With DFT-r2SCAN, we obtain for Mo2Cr (space group Cmcm, No. 63) a net magnetic moment μ of 0.00 μB/atom. With r2SCAN+rVV10, we obtain for Cs3Pb2Br9 (space group P-3m1) a density of electronic states at εF of 0.086 per eV per atom. With DFT-r2SCAN, we obtain for Ag2Au2Zn5 (space group C2/m) an ε2^inter(3 eV) of 9.2 and an ε2^inter(5 eV) of 3.6. With r2SCAN + SOC, we obtain for Ti5Co4Ga (space group P4/mmm, No. 123) a spin magnetisation of 0.40 T. Calculations on BaCuF5 (space group C2/m, No. 12) with DFT-r2SCAN yield an elastic constant C46 of -7.9 GPa. Calculations on Cs5PTe (space group P4/mmm, No. 123) with r2SCAN+rVV10 shifted to the HSE06 gap yield a calculated offset of the absorption onset above the band gap of 0.68 eV, a photon energy at which the direct absorption coefficient reaches 10 μm⁻¹ of 2.14 eV, a direct optical absorption coefficient α at λ = 589 nm of 6.0 per μm and an ideal solar cell efficiency for a 0.5 μm thick absorber with direct absorption only of 12.9 %. Calculations on Bi2MnRhO8 (space group Cmmm, No. 65) with DFT-r2SCAN (remark: metallic, and in good metals electrons carry most of the heat) yield a Pugh ratio (K/G) of 2.48, a speed of longitudinal sound waves of 5.85 km/s, a vt of 3.00 km/s, an average speed of sound of 3.36 km/s, a Debye temperature of 435 K and a minimum lattice contribution to the thermal conductivity of 1.2 W/m-K. Calculations on Ba2UNpO6 (space group P-1, No. 2) with r2SCAN+U yield a calculated band gap of 0.76 eV. Calculations on La3CuZn (space group Cmcm, No. 63) with DFT-r2SCAN yield an atomic volume of 27.9 Å3/atom. With DFT-r2SCAN, we obtain for FeAl6 (space group Cmcm) an avg. Bader vol. (Fe) of 31.4 Å³ and an avg. Bader vol. (Al) of 11.9 Å³. Calculations on K2PbZr3O8 (space group R3m, No. 160) with DFT-r2SCAN yield a calculated minimum direct band gap with spin-orbit coupling of 3.97 eV. Calculations on Cs2UO2Br4 (cesium uranyl bromide) (space group P2_1/c, No. 14) with r2SCAN+rVV10 yield an electron DOS mass mde of 36 mₑ, a CB effective density of states at 300 K of 5.5e+21 per cm³, an energy of the next conduction band above the lowest one of 0.00 eV, a hole effective mass mh* of 7.7 mₑ, a mdh* of 7.1 mₑ and an effective density of states in the valence band at 300 K of 4.8e+20 per cm³.